DFT results

* MgBeSe2 [I-42d]: HSE06 calculated band gap 3.62 eV
* Pb(OH)2 [P-3m1]: HSE06 calculated band gap 2.15 eV
* RbTlF2 [P4/nmm]: HSE06 calculated band gap 4.60 eV
* MgSnI4 [C2/m]: DD-r2SCANH with spin-orbit coupling calculated band gap 3.02 eV
* RbNa2Ag3Sb2 [R-3m]: HSE06 calculated band gap 0.98 eV
* Th2Ni2B3C2 [Cmcm]: r²SCAN calculated band gap 0.00 eV
* La2Tl [P6_3/mmc]: PBE calculated band gap 0.00 eV
* B2SeS2 [I4_1md]: r2SCAN+rVV10 calculated band gap 2.39 eV
* Y2RhPt [Fm-3m]: r²SCAN calculated band gap 0.00 eV
* LiHS [P4/nmm]: HSE06 calculated band gap 3.90 eV
* PbHgCl6 [C2]: r2SCAN+rVV10 calculated band gap 1.48 eV
* LiTl3Cl6 [Fm-3m]: HSE06 calculated band gap 2.95 eV